DFT results

DFT (PBEsol) predicts that IrNi7Si8 (space group Cm) (at 6 GPa) has a longest Si bond length in the first coordination shell of 2.684 Å and a volumetric change of -2.902 %.
PBE+D3(BJ) predicts that I-AuBr has a directionally averaged hole effective mass (harmonic mean) of 0.418 m_e.